First-principles data

Q: What does DFT-PBEsol give for HfZrCr4 (space group F-43m)?
A: The density is 9.14 g/cm³, the energy above competing phases is 1 meV/atom and the states at Fermi level is 0.58 per eV per atom.

Q: What does DFT-r2SCAN give for Ge3Se4 (space group P-3)?
A: The density is 4.51 g/cm³, the energy above competing phases is 1 meV/atom and the cohesive energy is 3.38 eV/atom.

Task: estimate the r²SCAN+U result for Fe11O16 (space group P2/m).
Answer: density 4.78 g/cm³ and energy above competing phases 71 meV/atom

Task: estimate the DFT-r2SCAN result for Ga3AlO3 (space group P-1).
Answer: density 4.99 g/cm³, energy above competing phases 79 meV/atom, cohesive energy 4.81 eV/atom and states at Fermi level 0.06 per eV per atom

Task: estimate the DFT-r2SCAN result for Mo7C2 (space group P-3m1).
Answer: density 9.39 g/cm³, energy above competing phases 236 meV/atom, cohesive energy 5.92 eV/atom and states at Fermi level 0.86 per eV per atom

Task: estimate the r²SCAN+rVV10 result for SnSe7 (space group P-1).
Answer: density 5.11 g/cm³, energy above competing phases 66 meV/atom and cohesive energy 2.90 eV/atom

Q: What does DFT-r2SCAN give for CoCu (space group P-6m2)?
A: The density is 9.04 g/cm³, the energy above competing phases is 127 meV/atom, the cohesive energy is 4.18 eV/atom and the states at Fermi level is 0.49 per eV per atom.

Q: What does r²SCAN+U give for AlVSiBO6 (space group P2_1/c)?
A: The density is 3.98 g/cm³ and the energy above competing phases is 59 meV/atom.